Simulation summary

Compound & Space group & Case & Method & Remark & Result \\
\hline
Mn2AlSi(100) surface & #139 & 5.6 Å film & PBEsol+DMFT & - & largest local d moment surviving at long times in the paramagnet 3.146 Bohr magnetons; largest equal-time local magnetic moment of any d shell 3.364 Bohr magnetons \\
RhAgTe4 & #10 & - & PBEsol+DMFT & - & largest local d moment surviving at long times in the paramagnet 0.037 Bohr magnetons; largest equal-time local magnetic moment of any d shell 1.149 Bohr magnetons; quasiparticle mass enhancement factor m*/mb 1.018 \\
2H-WSe2 & P63/mmc & Cu substituting for W, 1 in 8 & PBEsol+DMFT & - & largest local d moment surviving at long times in the paramagnet 0.000 Bohr magnetons; largest equal-time local magnetic moment of any d shell 0.330 Bohr magnetons \\
Ni6SnSe2(100) surface & #107 & 5.5 Å film & PBEsol+DMFT & - & largest local d moment surviving at long times in the paramagnet 0.258 Bohr magnetons; largest equal-time local magnetic moment of any d shell 1.046 Bohr magnetons; quasiparticle mass enhancement factor m*/mb 1.781 \\
Ni6BSn2 & #225 & - & PBEsol+DMFT & - & largest local d moment surviving at long times in the paramagnet 0.064 Bohr magnetons; largest equal-time local magnetic moment of any d shell 0.988 Bohr magnetons; quasiparticle mass enhancement factor m*/mb 1.299 \\
MgMoF5 & #15 & point defect Ca(Mg), 1 in 4 & PBEsol+DMFT & not the ground state & largest local d moment surviving at long times in the paramagnet 2.874 Bohr magnetons; largest equal-time local magnetic moment of any d shell 2.966 Bohr magnetons \\
ScMnRh2 & #225 & - & PBEsol+DMFT & - & largest local d moment surviving at long times in the paramagnet 3.950 Bohr magnetons; largest equal-time local magnetic moment of any d shell 4.054 Bohr magnetons \\
Ru9Zn7Sb8 & #225 & point defect Sn(Sb) (4-fold site), 1 in 8 & PBEsol+DMFT & - & largest local d moment surviving at long times in the paramagnet 0.152 Bohr magnetons; largest equal-time local magnetic moment of any d shell 1.416 Bohr magnetons \\
Cr4GeSe8 & #216 & - & PBEsol+DMFT & - & largest local d moment surviving at long times in the paramagnet 3.065 Bohr magnetons; largest equal-time local magnetic moment of any d shell 3.318 Bohr magnetons \\
PtNi12Sb3 & #123 & point defect Co(Ni) (site 5 of 5), 8.33% Co & PBEsol+DMFT & - & largest local d moment surviving at long times in the paramagnet 0.430 Bohr magnetons; largest equal-time local magnetic moment of any d shell 1.465 Bohr magnetons \\
Rb2RuCl5Br(100) surface & #107 & 7.0 Å film & PBEsol+DMFT & - & largest local d moment surviving at long times in the paramagnet 1.758 Bohr magnetons; largest equal-time local magnetic moment of any d shell 2.137 Bohr magnetons \\
MgTa3Fe8 & #156 & - & PBEsol+DMFT & - & largest local d moment surviving at long times in the paramagnet 0.619 Bohr magnetons; largest equal-time local magnetic moment of any d shell 1.876 Bohr magnetons \\